Computed values

[B2GP-PLYP-D3(BJ)//ωB97X-D3(BJ)] gas-phase ion-pair formation e⁻ + BCl2(OiPr) → BCl2⁻ + OiPr⁺ (rearranged) + e⁻ (remark: not checked against measurements): reaction threshold energy from thermochemistry at 0 K = 10.27 eV
[PBE0-D3(BJ)//ωB97X-D3(BJ)] gas-phase ion-pair formation e⁻ + YCl3(NHMe2) → YCl2(NHMe2)⁺ + Cl⁻ + e⁻ (remark: not checked against measurements): reaction threshold energy from thermochemistry at 0 K = 7.54 eV
[PBE0-D3(BJ)//ωB97X-D3(BJ)] gas-phase dissociative ionization e⁻ + AlH2(nBu) → AlH2⁺ + nBu + 2 e⁻ (remark: not checked against measurements): reaction threshold energy from thermochemistry at 0 K = 10.39 eV
[r²SCAN-D4//ωB97X-D3(BJ)] e + CrCl → Cr+ + Cl- + e (ion-pair production, gas phase) (remark: not checked against measurements): reaction threshold energy from thermochemistry at 0 K = 7.64 eV
[ωB97M-V//ωB97X-D3(BJ)] the gas-phase dissociative ionization e⁻ + GeMeI3 → GeI3 + CH3⁺ + 2 e⁻ (remark: not checked against measurements): reaction threshold energy from thermochemistry at 0 K = 12.72 eV
[B2GP-PLYP-D3(BJ)//ωB97X-D3(BJ)] electron-induced gas-phase heterolytic cleavage of SiH3(NSi2H6) to SiH3⁻ and NSi2H6⁺ with rearrangement of the cation (remark: not checked against measurements): reaction threshold energy from thermochemistry at 0 K = 9.15 eV
[PBE0-D3(BJ)//ωB97X-D3(BJ)] Cl atom elimination from ZrH2Cl2 upon gas-phase electron capture to leave the ZrH2Cl⁻ anion (remark: not checked against measurements; a ground state's spin is unsure): reaction threshold energy from thermochemistry at 0 K = 4.06 eV
[r²SCAN-D4//ωB97X-D3(BJ)] dissociative ionization of gaseous NbF5(CO) into NbF4(CO) + F⁺ + 2 e⁻ by electron impact (remark: not checked against measurements): reaction threshold energy from thermochemistry at 0 K = 22.84 eV
[B2GP-PLYP-D3(BJ)//ωB97X-D3(BJ)] the gas-phase dissociative ionization e⁻ + BF3(PMe3) → BF2(PMe3)⁺ + F + 2 e⁻ (remark: not checked against measurements): reaction threshold energy from thermochemistry at 0 K = 11.70 eV
[ωB97M-V//ωB97X-D3(BJ)] gas-phase dissociative ionization e⁻ + SnMe3(SMe) → SnMe2(SMe)⁺ + CH3 + 2 e⁻ (remark: not checked against measurements): reaction threshold energy from thermochemistry at 0 K = 9.22 eV
[ωB97M-V//ωB97X-D3(BJ)] gas-phase dissociative ionization e⁻ + ZrF(NMe2) → Zr(NMe2)⁺ (rearranged) + F + 2 e⁻ (remark: not checked against measurements; a ground state's spin is unsure): reaction threshold energy from thermochemistry at 0 K = 12.34 eV
[B2GP-PLYP-D3(BJ)//ωB97X-D3(BJ)] gas-phase dissociative electron attachment e⁻ + GaMe(nBu) → GaMe + nBu⁻ (remark: not checked against measurements): reaction threshold energy from thermochemistry at 0 K = 1.36 eV
[ωB97M-V//ωB97X-D3(BJ)] the gas-phase ion-pair formation e⁻ + GeCl3(dmp) → GeCl3⁻ + dmp⁺ (rearranged) + e⁻, dmp: 3-dimethylaminopropyl (remark: not checked against measurements): reaction threshold energy from thermochemistry at 0 K = 4.48 eV
[r²SCAN-D4//ωB97X-D3(BJ)] gas-phase dissociative ionization e⁻ + CoCp(N2) → CoCp⁺ + N2 + 2 e⁻ (remark: not checked against measurements): reaction threshold energy from thermochemistry at 0 K = 8.31 eV
[B2GP-PLYP-D3(BJ)//ωB97X-D3(BJ)] the gas-phase dissociative ionization e⁻ + InMe(NH3) → In(NH3) + CH3⁺ + 2 e⁻ (remark: not checked against measurements): reaction threshold energy from thermochemistry at 0 K = 12.00 eV
[B2GP-PLYP-D3(BJ)//ωB97X-D3(BJ)] gas-phase dissociative electron attachment e⁻ + SiCl2(py) → SiCl(py)⁻ + Cl, py: pyridine (remark: not checked against measurements): reaction threshold energy from thermochemistry at 0 K = 3.32 eV
[PBE0-D3(BJ)//ωB97X-D3(BJ)] the gas-phase dissociative electron attachment e⁻ + GaFCl → GaF + Cl⁻ (remark: not checked against measurements): reaction threshold energy from thermochemistry at 0 K = -1.57 eV
[CCSD(T)//ωB97X-D3(BJ)] gas-phase DI process e⁻ + SnO(OH) → 2e⁻ + SnO⁺ + OH (remark: not checked against measurements): reaction threshold energy from thermochemistry at 0 K = 11.53 eV
[B2GP-PLYP-D3(BJ)//ωB97X-D3(BJ)] the gas-phase dissociative ionization e⁻ + Rh(PF3)3 → Rh(PF3)2⁺ + PF3 + 2 e⁻ (remark: not checked against measurements): reaction threshold energy from thermochemistry at 0 K = 9.01 eV
[B2GP-PLYP-D3(BJ)//ωB97X-D3(BJ)] dissociative ionization of gaseous BCl2I into BCl2 + I⁺ + 2 e⁻ by electron impact (remark: not checked against measurements): reaction threshold energy from thermochemistry at 0 K = 13.65 eV
[r²SCAN-D4//ωB97X-D3(BJ)] gas-phase dissociative ionization e⁻ + Si(OH)2(OEt)2 → Si(OH)(OEt)2 + OH⁺ + 2 e⁻ (remark: not checked against measurements): reaction threshold energy from thermochemistry at 0 K = 18.62 eV
[r²SCAN-D4//ωB97X-D3(BJ)] gas-phase dissociative electron attachment e⁻ + Zn(NHMe)2 → Zn(NHMe) + NHMe⁻ (remark: not checked against measurements): reaction threshold energy from thermochemistry at 0 K = 2.76 eV
[r²SCAN-D4//ωB97X-D3(BJ)] the gas-phase ion-pair formation e⁻ + BCl2(NMe2) → BCl2⁺ + NMe2⁻ + e⁻ (remark: not checked against measurements): reaction threshold energy from thermochemistry at 0 K = 12.03 eV
[ωB97M-V//ωB97X-D3(BJ)] gas-phase dissociative electron attachment e⁻ + Cu(OMe)2 → Cu(OMe)⁻ + OCH3 (remark: not checked against measurements; the double hybrid and the other functionals disagree): reaction threshold energy from thermochemistry at 0 K = 1.46 eV
[B2GP-PLYP-D3(BJ)//ωB97X-D3(BJ)] gas-phase dissociative electron attachment e⁻ + HfBr(NMe2)2 → Hf(NMe2)2⁻ + Br (remark: not checked against measurements): reaction threshold energy from thermochemistry at 0 K = 4.64 eV
[CCSD(T)//ωB97X-D3(BJ)] dipolar dissociation (DD) channel e⁻ + PClBr2 → Cl⁻ + [PBr2]⁺ + e⁻ (gas phase) (remark: not checked against measurements): reaction threshold energy from thermochemistry at 0 K = 8.04 eV
[ωB97M-V//ωB97X-D3(BJ)] gas-phase ion-pair formation e⁻ + NiF(acac) → Ni(acac)⁺ + F⁻ + e⁻, acac: acetylacetonato (remark: not checked against measurements): reaction threshold energy from thermochemistry at 0 K = 8.54 eV
[PBE0-D3(BJ)//ωB97X-D3(BJ)] gas-phase dissociative ionization e⁻ + LaCp3 → LaCp2⁺ + Cp + 2 e⁻ (remark: not checked against measurements): reaction threshold energy from thermochemistry at 0 K = 8.70 eV
[r²SCAN-D4//ωB97X-D3(BJ)] gas-phase dissociative electron attachment e⁻ + ZnH(NMe2) → Zn(NMe2)⁻ + H (remark: not checked against measurements): reaction threshold energy from thermochemistry at 0 K = 2.05 eV
[PBE0-D3(BJ)//ωB97X-D3(BJ)] dissociative attachment process e + FeH2(CO)2 → H⁻ + FeH(CO)2 in the gas phase (remark: not checked against measurements; a ground state's spin is unsure): reaction threshold energy from thermochemistry at 0 K = 1.87 eV
[ωB97M-V//ωB97X-D3(BJ)] gas-phase dissociative electron attachment e⁻ + BMeBr → BMe + Br⁻ (remark: not checked against measurements): reaction threshold energy from thermochemistry at 0 K = -0.11 eV
[r²SCAN-D4//ωB97X-D3(BJ)] dissociative attachment process e + AlH(NH3) → H⁻ + Al(NH3) in the gas phase (remark: not checked against measurements; a structure keeps a stray imaginary mode): reaction threshold energy from thermochemistry at 0 K = 2.27 eV